First-principles data

[DFT-r2SCAN] In2ScLaO6 in P-6m2, No. 187: average volume per atom = 14.7 Å³ per atom